Calculated properties

According to LAK on r2SCAN geometries, an O atom (bonded to 1 Ga and 2 Zn; 3.97 Å from the defect) at interstitial H (charge +1; as a hydroxyl; nearest metals Ga at 2.4 Å, Zn at 2.6 Å, Ga at 3.2 Å, In at 3.2 Å and Ga at 3.4 Å) in amorphous InGaZnO4 of low density (4.75 g/cm³) (remark: such values missed their lab check; a learned potential made the glass; includes a lasting rearrangement of the glass) has a ¹⁷O NMR quadrupolar coupling parameter C_Q of 4.26 MHz.